Simulation summary

We ran RPBE//rev-vdW-DF2 on CH2OH adsorbed on Ru(10-15) precovered with 1.8 PhEt per nm² (1.69 nm² cell, PhEt: ethylbenzene) (remark: the same calculation in rev-vdW-DF2 missed its lab check on clean surfaces) and found that its formation energy taking CH4(g), H2O(g) and H2(g) as reference states is 1.47 eV.
When SiHCl3* → SiHCl2* + Cl* on the Si-terminated C54-TiSi2(111) surface is calculated with rev-vdW-DF2 (remark: not checked against measurements; an adsorbed state has a lower form, perhaps behind a barrier; a pose with a barely broken bond is lower), the surface reaction energy ΔE, each adsorbate in its own cell is -0.53 eV.
We ran transition-state theory on HSE06-D3(BJ)//r²SCAN+rVV10 on the reaction O-H* + SiH2(NEt2)2 → O-SiH2(NEt2)* + HNEt2 (SiH2(NEt2)2 = bis(diethylamino)silane) at a full inhibitor layer of (dimethylamino)trimethylsilane (bound by SiMe3(NMe2) + H* → SiC3H9* + C2H7N; 0.7 per nm²) on methylated amorphous SiO2 with 2.8 × 10¹⁴ Si-CH3/cm² and 1.4 × 10¹⁴ OH/cm² (SiOCH model) (at a gas pressure of 10 Pa, in a 1.45 nm² simulation cell) (remark: not checked against measurements; a higher saddle may lie on the way; an unconfirmed saddle; one patch of a glass that a learned potential made; the by-product is still bonded; the slab may have a lower form; with estimated vibrations) and found that its base-10 logarithm of the per-site net rate in s⁻¹ at 150 °C, assuming no competing reactions is -7.6, its base-10 logarithm of the per-site net rate in s⁻¹ at 250 °C, assuming no competing reactions is -6.8 and its base-10 logarithm of the per-site net rate in s⁻¹ at 350 °C, assuming no competing reactions is -6.3.
We ran DFT (r2SCAN) on cubic C [Fd-3m] (biaxial tension, εxx = εyy, σzz = 0, z ⊥ (110)) and found that its energy relative to the unstrained crystal at 0.8% in-plane biaxial strain is 2.7 meV atom⁻¹, its energy relative to the unstrained crystal at 2% in-plane biaxial strain is 16.9 meV atom⁻¹, its energy relative to the unstrained crystal at 4% in-plane biaxial strain is 64.9 meV atom⁻¹, its energy relative to the unstrained crystal at 6% in-plane biaxial strain is 139.8 meV atom⁻¹, its energy relative to the unstrained crystal at 8% in-plane biaxial strain is 237.1 meV atom⁻¹ and its energy relative to the unstrained crystal at 10% in-plane biaxial strain is 352.9 meV atom⁻¹.
We ran DFT (PBEsol) on a superlattice built from repeated rutile TiO2/SiO2 (001) bilayers (1 and 1 cation planes in turn, stress-free, space group Cmmm, the ideal rutile cell's axes a ≤ b) (remark: the same calculation in PBEsol on the r2SCAN+rVV10 structure missed its lab check) and found that its aa component of the electronic dielectric tensor is 5.27, its bb component of the electronic dielectric tensor is 5.27 and its high-frequency dielectric constant along c is 6.56.
We ran r²SCAN+rVV10 on H2 adsorbed on a full inhibitor layer of methanesulfonic acid (bound by MeSO3H → CH3SO3* + ½ H2; 6.1 per nm²) on clean W(110) surface (in-plane cell area 1.48 nm²) and found that its shortest H–O distance between the molecule and the surface (H in the molecule, O in the surface) is 2.44 Å and its sum of the Bader net atomic charges over the adsorbed molecule is 0.00 e.
We ran rev-vdW-DF2 on CH3O-covered Mo(321) (slab cell with a surface area of 1.11 nm²) and found that its Φ at 11.7 adsorbates per nm² is 2.31 eV and its average net Bader charge on each adsorbate at 11.7 nm^-2 is -0.62 e.
When an O atom (bonded to 4 In at 2.09 to 2.25 Å) in In-Ga-O in the amorphous phase (In:Ga at. ratio 3:1) (pristine structure from quench run 2) is calculated with HSE06 on r²SCAN geometries (remark: such values missed their lab check; a learned potential made the glass), the oxygen-17 quadrupolar coupling C_Q is -2.68 MHz.
We ran rev-vdW-DF2 on Rh(CO)2 adsorbed on Rh(111) and found that its sum of net atomic Bader charges over the adsorbate is -0.43 e, its ΔΦ_ads at an area of 1.01 nm² per adsorbate is 0.11 eV and its largest harmonic frequency of the adsorbed species is 1791 cm^-1.
When P42/nmc Hf0.5Zr0.5O2 containing 6.25 cation% Y, 6.25 cation% Sc and compensating vacancies on 3.12% of O sites (σ = 0, single SQS configuration, Hf14Zr14Y2Sc2O62) is calculated with r²SCAN+rVV10 (remark: this method missed its lab check; the tetragonal cell is distorted, and is tetragonal only on average), the mean static dielectric constant at fixed strain is 33.4, the smallest principal component of the clamped static dielectric tensor is 21.3, the intermediate principal static dielectric constant (strain-clamped) is 36.6 and the largest principal static relative permittivity ε^S is 42.4.
We ran r²SCAN on r²SCAN+rVV10 geometries on the reaction B-N + NH3 → B-NH2 + H-N of one molecule with one B-N bond in a-BN (sp²) (attack on the B of an BN3 unit at one 1.48 Å bond chosen for a low saddle point, leaving N shared by 3 B at 102° and 143° to that bond) (remark: barely checked against measurements; the glass is a bond-switching model; probably about 0.2 eV too low, to judge by coupled cluster on molecules; the highest of 2 saddles) and found that its reaction barrier measured from the free molecule and the empty glass is -0.82 eV and its activation energy relative to the molecule's lowest-energy state next to the bond is 0.24 eV.
We ran HSE06 at r²SCAN's lattice on the (B_C + Cl_C) complex in 4H-SiC [P63mc] (4H polytype, charge 0, C1 symmetry, local vibrational mode: the only one, mainly a stretch of Si-B) (remark: may lie within the host's longitudinal optical band) and found that its vibrational frequency in the harmonic approximation is 984 cm^-1.
We ran rev-vdW-DF2 on SiBrCH3/MoSi2(10-11) (hexagonal phase, Si termination) (remark: this method missed its lab check; some starts fell apart, so it may be short-lived) and found that its formation energy relative to CH4(g), SiH4(g), HBr(g) and H2(g) is -1.65 eV.
When the C54 TiSi2(001) / about 10 Å of melt-quenched TaN / C54 TiSi2(001) junction (the lowest in energy of 3 small samples, listed from the bottom up, close-packed rows parallel, with a the shortest axis and c the longest) is calculated with DFT (r2SCAN) (remark: this method missed its lab check; a learned potential made the glass; the parted faces rebuild; it has moments that may be an artifact), the relaxed work of separation at the weakest rigid cut is 2.94 J/m2.
When Al2O3 [R-3c] (corundum-type structure, in shear on (01-12) along [01-1-1], other stresses relaxed) is calculated with DFT (r2SCAN) (remark: this method missed its lab check), the theoretical shear strength at the first true-stress peak is 38.9 GPa and the ratio of ideal shear strength to shear modulus is 0.201.
When the formation of Si(OH)4 and AsH3 from H2O and Si(OH)3(AsH2) in aqueous solution (solutes in molecular (undissociated) form, 1 M in pure water, implicit solvation only) is calculated with r²SCAN-D4/SMD//B3LYP-D4 (remark: checked against only a few measurements), the reaction Gibbs energy ΔrG at 25 °C is -89.9 kJ/mol.